Simulation summary

| Compound | Space group | System | Theory | Result | expt. |
|---|---|---|---|---|---|
| PdNiAg2 | Pmmm | spins alternating (010) planes | PBE | maximum spin magnetic moment on a single atom 0.537 μ_B; E − E(FM start) 0.30 meV per Ni atom | - |
| indium(I) oxide (In2O) | Pn-3m | - | r2SCAN+D4 | D(E) averaged from about 0.2 eV below to about 0.2 eV above E_F 0.405 states/eV per atom; C11 90.33 GPa; C12 52.15 GPa; C44 -6.27 GPa | - |
| alpha-cristobalite silicon dioxide | - | - | LDA | calculated E_gap 5.33 eV | SiO2 (amorphous, fused silica): band gap 9.0 eV (298 K) |
| NbZrCN | P4mm | +1.5% biaxial strain parallel to (001) | PBE | lattice strain perpendicular to the (001) planes -0.498 % | - |